First-principles data

Task: estimate the HSE12s result for HgSbP [Cm, no. 8] (-1.6% strain applied along the [010] axis).
Answer: average DOS within approximately ±0.2 eV of the Fermi level 0.038 states/eV per atom